Simulation summary

Q: What does HSE06+D3(BJ) give for 1T-TaSe2 (P-3m1) (-1% uniaxial strain along [1-100]) (remark: without LO-TO splitting)?
A: The highest-frequency Γ mode without LO–TO splitting is 290 cm^-1.